Computed values

interstitial O in amorphous Ga-Zn oxide (Ga:Zn = 1:1), at a site where it rests at charge 0 as a peroxide ion, with O bonded to Ga at 1.92 Å, Ga at 1.93 Å, and O bonded to Zn at 2.04 Å, Zn at 2.13 Å, Fermi level at the conduction band minimum, against ½O2 by DD-PBE0 (remark: a learned potential made the glass; not checked against measurements, and a related check on crystals missed; one site in one model; may include the glass's own relaxation; includes a lasting rearrangement of the glass) → formation energy of the defect in the -2 charge state -2.91 eV